Calculated properties

When titanium molybdenum aluminum carbide (Ti₃Mo₃Al₂C₄) (P3m1) (at 2.5 GPa) is calculated with DFT-PBE, the DOS within ~0.4 eV of E_F is 0.424 states/eV per atom.

When the Fe-Pt-Ni compound Fe₃PtNi₈ (C2/m) is calculated with DFT-PBEsol, the DOS within ~0.4 eV of E_F is 0.871 states/eV per atom, the spin polarization around the Fermi energy is -55.14 % and the highest spin moment of any atom is 2.891 μ_B.